{"formula": "clean NiSi(010) surface (indexed in Pnma with b as the shortest axis)", "case": "surface Ni atom (bonded to 5 Si, and to 2 Si of the adsorbate; 0.3 Å above the adsorbate-free surface's top heavy atom) beside intact adsorbed Si2H6, areal coverage of 0.89 per square nanometer", "xc": "r²SCAN+rVV10", "remark": "the thin slab distorts; the surface is metastable, as it has a lower form; at best metastable, as a reacted form is lower", "shortest bond length Ni-Si [Å]": 2.39, "longest bond length Ni-Si [Å]": 2.70, "shortest bond length Ni-Si (to the adsorbate) [Å]": 2.30, "longest bond length Ni-Si (to the adsorbate) [Å]": 2.33}